Computed values

At the r²SCAN+rVV10//rev-vdW-DF2 level, the conversion of adsorbed C2H2 and adsorbed oxygen into adsorbed CHC and adsorbed OH on Rh(100) (remark: the same calculation in rev-vdW-DF2 missed its lab check) shows an E_a relative to separately adsorbed reactants of 1.37 eV.